Calculated properties

## Au₄Li [I4/mmm]
DFT (r2SCAN) results
calculated band gap: 0.0 eV

## AgZn₂GaS₄ [I4̄2m]
SevenNet-0 (machine-learned potential) results
shear modulus (Hill average): 23.63 GPa
Young's modulus (Hill average): 63.08 GPa
elastic constant C11: 86.32 GPa
elastic constant C12: 54.64 GPa
elastic constant C13: 52.97 GPa
elastic constant C33: 78.99 GPa